First-principles data

We ran PET-OMat-S (machine-learned potential) on Ag3SnSb (P2_1/m) and found that its formation energy is 0.04 eV per atom.
When RuRh2Ga3 (P-3m1) is calculated with SevenNet-l3i5 (machine-learned potential), the formation energy is -0.60 eV per atom.
We ran GAM on Hf2NiCu3Al2 (P3m1) (remark: doubtful: it includes the strain energy of another functional's geometry) and found that its formation energy is -0.22 eV per atom.
We ran rMS-RPBEl on ScTiCo2 (P4/mmm) (remark: doubtful: it includes the strain energy of another functional's geometry) and found that its formation energy is -0.45 eV per atom.